With GGA-PBEsol, we obtain for IrRhZnAl (P4̄3m, cubic) a Poisson's ratio from the Hill-averaged bulk and shear moduli of 0.283, an aggregate compressional wave velocity VP of 5.576 km s⁻¹, a speed of sound (shear waves, polycrystal) of 3.069 km s⁻¹ and a θD from the mean sound velocity of 430.7 K.
With GGA-PBEsol, we obtain for Ba₂UNiO₆ (Fm3̄m, cubic) a Poisson's ratio from the Hill-averaged bulk and shear moduli of 0.310, an aggregate compressional wave velocity VP of 5.085 km s⁻¹, a speed of sound (shear waves, polycrystal) of 2.668 km s⁻¹ and a θD from the mean sound velocity of 368.2 K.
With GGA-PBEsol, we obtain for Sb5Se8 (F-43m) a Poisson's ratio from the Hill-averaged bulk and shear moduli of 0.438, an aggregate compressional wave velocity VP of 2.656 km s⁻¹, a speed of sound (shear waves, polycrystal) of 0.880 km s⁻¹ and a θD from the mean sound velocity of 95.15 K.
Calculations on rock-salt titanium mononitride with vdW-DF-cx yield a Poisson's ratio from the Hill-averaged bulk and shear moduli of 0.224, an aggregate compressional wave velocity VP of 10.17 km s⁻¹, a speed of sound (shear waves, polycrystal) of 6.064 km s⁻¹ and a θD from the mean sound velocity of 945.5 K. In experiments on it, the Poisson's ratio is 0.19 (cubic), the longitudinal speed of sound is 9.4 km/s (Brillouin scattering), the transverse speed of sound is 5.72 km/s (Brillouin scattering) and the Debye temperature is 636 K (B1, calorimetric, computed per mole of metal atoms, not per mole of all atoms, low-temperature specific heat).